Computed values

At the r2SCAN level, a neutral Y vacancy in LaYGaAl in F-43m (32-atom cell) shows a mean density of states in a window of roughly ±0.4 eV centred on E_F of 0.520 states/eV per atom.

At the r2SCAN level, Pb(Al) (site 4 of 7) in Al₄W in No. 8 (substitution level 1/24) shows a mean density of states in a window of roughly ±0.4 eV centred on E_F of 0.239 states/eV per atom.

At the TASK level, AlRu₂Nb in No. 225 shows a mean density of states in a window of roughly ±0.4 eV centred on E_F of 0.067 states/eV per atom.

At the r2SCAN level, a neutral Se vacancy (site 1 of 4) in HfZr2TaSe8 in C2/m (24-atom cell) shows a mean density of states in a window of roughly ±0.4 eV centred on E_F of 0.306 states/eV per atom.

At the SOGGA level, molybdenum diphosphide in No. 36 shows a mean density of states in a window of roughly ±0.4 eV centred on E_F of 0.174 states/eV per atom.

According to r2SCAN, Mn₂Ge in No. 194 has a mean density of states in a window of roughly ±0.4 eV centred on E_F of 0.549 states/eV per atom, a spin polarisation near the Fermi level of -20.27 % and a maximum spin magnetic moment on a single atom of 3.438 Bohr magnetons.

At the EV93 level, Au(Mg) (q = 0) (site 1 of 2) in AuMg₂ in No. 62 (24-atom host supercell) shows a mean density of states in a window of roughly ±0.4 eV centred on E_F of 0.312 states/eV per atom.

At the r2SCAN-L level, ZnTi₃N in No. 63 shows a mean density of states in a window of roughly ±0.4 eV centred on E_F of 0.705 states/eV per atom.

According to r2SCAN+rVV10, Al(Ti) (q = 0) in Al₃NiIr₂Ti₃ in No. 189 (27-atom host supercell) (remark: doubtful: the average over energy may be far from the value at the Fermi level itself, and can even change the other way) has a mean density of states in a window of roughly ±0.4 eV centred on E_F of 0.409 states/eV per atom.

According to WC, Lu(In) in In₂Au in No. 225 (substitution level 1/16) has a mean density of states in a window of roughly ±0.4 eV centred on E_F of 0.355 states/eV per atom.

At the SOGGA11 level, Ba2Mg4Sn3Ge in C222 shows a mean density of states in a window of roughly ±0.4 eV centred on E_F of 0.292 states/eV per atom.

At the LDA level, Hf substituting for Np in NpN in Fm-3m (1 in 16) shows a mean density of states in a window of roughly ±0.4 eV centred on E_F of 1.933 states/eV per atom, a spin polarisation near the Fermi level of 65.55 %, a net magnetic moment of the simulation cell (spin only) of 38.4 Bohr magnetons and a maximum spin magnetic moment on a single atom of 2.282 Bohr magnetons.

According to r2SCAN, a neutral Rh vacancy in BaRh2B2 in I4/mmm (25-atom cell) has a mean density of states in a window of roughly ±0.4 eV centred on E_F of 0.346 states/eV per atom.

At the SOGGA11 level, Co2Pt in Pnma shows a mean density of states in a window of roughly ±0.4 eV centred on E_F of 1.208 states/eV per atom, a spin polarisation near the Fermi level of -52.32 % and a maximum spin magnetic moment on a single atom of 1.783 Bohr magnetons.

According to optB86b-vdW, ScTiAl6 in P4/mmm has a mean density of states in a window of roughly ±0.4 eV centred on E_F of 0.424 states/eV per atom.

According to LDA, V3Al in Pm-3n has a mean density of states in a window of roughly ±0.4 eV centred on E_F of 1.501 states/eV per atom and a maximum spin magnetic moment on a single atom of 0.000 Bohr magnetons.

According to r2SCAN, P substituting for N in Zr6CN in P-31c (1 in 4) has a mean density of states in a window of roughly ±0.4 eV centred on E_F of 0.812 states/eV per atom.

At the r2SCAN+rVV10 level, Sc₉Mg₃O₂ in No. 164 shows a mean density of states in a window of roughly ±0.4 eV centred on E_F of 0.884 states/eV per atom.

According to HSE06, W(Ta) in ordered Hf₀.₅Zr₀.₅TaGe in No. 107 (substitution level 1/10) has a mean density of states in a window of roughly ±0.4 eV centred on E_F of 0.301 states/eV per atom.

According to HSE03, V(Ta) (q = 0) (site 2 of 2) in WTa₂Se₂Te₄ in No. 156 (36-atom host supercell) (remark: doubtful: the cells may differ in a second way, such as a distortion that only some of them made, so their differences needn't come from the stated change) has a mean density of states in a window of roughly ±0.4 eV centred on E_F of 0.333 states/eV per atom.

At the PBEsol level, Cu(Ag) in Ag₂Au in No. 139 (substitution level 1/18) shows a mean density of states in a window of roughly ±0.4 eV centred on E_F of 0.268 states/eV per atom.

At the HSEsol level, a neutral H interstitial in MgIr3 in I4/mmm (32-atom cell) shows a mean density of states in a window of roughly ±0.4 eV centred on E_F of 0.469 states/eV per atom.

At the HSE06 level, Hf2MnIr in Fm-3m shows a mean density of states in a window of roughly ±0.4 eV centred on E_F of 0.116 states/eV per atom.

According to LDA, SnSi3 in C2/m has a mean density of states in a window of roughly ±0.4 eV centred on E_F of 0.168 states/eV per atom.